First-principles data

r²SCAN predicts that monoclinic La$_3$Pt$_3$InGaSn (#6) (-3% (100) biaxial strain) has a calculated band gap of 0.00 eV.
r²SCAN gives tetragonal Ti$_3$Co$_4$ (#139) (remark: doubtful: two programs disagree under PBEsol) a spin polarisation near the Fermi level of -10.09 %.
LDA (VWN) predicts that TiZnCd2 (P4/mmm) has a density of states within about 0.2 eV of the Fermi level of 0.897 states/eV per atom and a mean Fermi velocity of 3.254 10⁵ m/s.
rev-vdW-DF2 predicts that rhombohedral ZrTiSe$_2$H$_2$Br$_2$ (#160) (-0.75% (0001) biaxial strain) has an energy relative to the unstrained cell of 1.291 meV/atom and a mean in-plane stress, positive in tension of -1.472 GPa.